Simulation summary

Task: estimate the ωB97X-D3(BJ) result for gaseous BiF5⁺ (doublet, cation of: bismuth pentafluoride).
Answer: minimum Bi–F distance between central atom and ligand 1.916 Å, largest Bi–F separation between centre and ligand 2.689 Å, smallest ∠(F–Bi–F) 70 deg and max. bond angle F-Bi-F 176 deg